First-principles data

Crystal & Functional & Remark & Nearest-neighbour distance to Nb at the preferred adsorption site [Å] & Vertical adatom height in the most favourable adsorption site, referenced to the clean surface's outermost atom [Å] & net Bader charge at the lowest-energy adsorption site [e] & Adatom local spin magnetic moment, magnitude, by Hirshfeld analysis at the energetically most favorable site [Bohr magnetons] \\
\hline
single Mo adatom on a pseudomorphic Nb monolayer on Mo(110) & r2SCAN+rVV10 & the added element's arrangement is assumed & 2.46 & 1.83 & -0.45 & 0.00 \\
lone Ru ad-atom on Nb(110) & r2SCAN+rVV10 & - & 2.38 & 1.69 & -0.93 & 0.00 \\
single Ru adatom on Ta(110) covered by one pseudomorphic Nb layer & r2SCAN+rVV10 & the added element's arrangement is assumed & 2.38 & 1.69 & -0.92 & 0.00 \\